According to r2SCAN meta-GGA, monoclinic ordered In$_{0.5}$Ga$_{0.5}$F$_{2}$ (space group C2/m) has an E$_{form}$ of -2.55 eV/atom.

According to r2SCAN meta-GGA, orthorhombic lithium thulium germanide (Li$_{2}$Tm$_{3}$Ge$_{3}$) (space group Cmcm) has an E$_{form}$ of -0.76 eV/atom.

According to r2SCAN meta-GGA, orthorhombic Pd-Pt-Al compound Pd$_{14}$PtAl (space group Amm2) has an E$_{form}$ of -0.16 eV/atom.

At the r2SCAN meta-GGA level, orthorhombic Hf-Ta-Mo compound HfTaMo (space group Imma) shows an E$_{form}$ of -0.12 eV/atom.